Computed values

At the r²SCAN+rVV10 level, BaCa2As2 (P-3m1) shows an energy spacing of the two uppermost valence bands of 0.00 eV.